Calculated properties

Task: estimate the transition-state theory on rev-vdW-DF2//r2SCAN+rVV10 result for the etch step (*Ge)2(*GeH)Ge(SH) + HF(g) + H2O(g) → (*Ge)2GeF(SH) + *GeH2 + H2O(g) (HF breaking the Ge-Ge dimer bond, with H2O as the proton's relay) on Ge(100)-(2×1) with mixed SH/H termination, one SH and one H on every dimer, all SH on a common side of the row (site atom Ge initially bonded to S (2.26 Å) and three Ge (2.45, 2.46, 2.50 Å), 1.28 nm² supercell) (remark: r2SCAN+rVV10 missed its lab check on barriers).
Answer: log10 of the rate constant of crossing the barrier in s⁻¹ (from the adsorbed state, 25 °C) -11.3, log10 of the rate constant of crossing the barrier in s⁻¹ (from the adsorbed state, 250 °C) -1.5 and log10 of the rate constant of crossing the barrier in s⁻¹ (from the adsorbed state, 600 °C) 3.6

Q: What does transition-state theory on HSE06-D3(BJ)//r2SCAN+rVV10 give for the reaction O-WF3(OH)2* + H2O → O-WF2(OH)3* + HF (co-reactant's ligand exchange; following O-H* + WF6 → O-WF5* + HF and then O-WF5* + H2O → O-WF4(OH)* + HF and then O-WF4(OH)* + H2O → O-WF3(OH)2* + HF; the grafted W is bonded to one O of the surface) on (101) face of α-cristobalite (SiO₂) bearing 4.9 single silanols (≡Si–OH) per square nanometre (periodic cell with a 1.63 nm² cross section) (remark: r2SCAN+rVV10 missed its lab check on barriers; a higher saddle may lie on the way)?
A: The log10 of the rate constant of crossing the barrier in s⁻¹ (from the adsorbed state, 300 °C) is 1.8 and the log10 of the rate constant of crossing the barrier in s⁻¹ (from the adsorbed state, 400 °C) is 3.3.